Computed values

compound & case & theory & remark & shift of the top interface's electron barrier from the unmodified interface's [eV] \\
\hline
shorted FeCAP made of (001)-oriented Pca21 Hf$_{0.5}$Zr$_{0.5}$O$_{2}$ and Mo(110) electrodes & 8-cation-layer film, cation-ordered, strained bcc Mo electrodes matching the film, abrupt single domain, cubic fluorite taken as zero polarization, Ru in place of Mo in the top electrode's first plane, the top interface at the head of P & LDA on r2SCAN+rVV10 geometries & not checked against measurements; an electrode reconstructed & 1.03 \\
ferroelectric Pca2_1 Hf$_{0.5}$Zr$_{0.5}$O$_{2}$(001) film sandwiched between Ti-terminated TiN(111) electrodes under short-circuit conditions & 8 cation planes (ordered alloy), rock-salt TiN under strain to fit the film, abrupt single-domain interfaces, polarization taken relative to cubic fluorite, Ta for the metal of the electrode's first plane at the top interface, polarized toward the top interface & PBEsol on r2SCAN+rVV10 geometries & not checked against measurements; the reference film became distorted at an interface & 0.79 \\
wurtzite Al$_{0.67}$Sc$_{0.33}$N(0001) film sandwiched between Ti-terminated TiN(111) electrodes under short-circuit conditions & 8 ML (cation planes), minority cation in zigzag chains, rocksalt TiN strained in-plane to the film, sharp interfaces, single domain, interfacial metal layer of the top electrode replaced by Mo, P pointing away from the top interface & LDA on r2SCAN+rVV10 geometries & not checked against measurements; the electrode is strained by up to 5.6%; an electrode reconstructed & 0.10 \\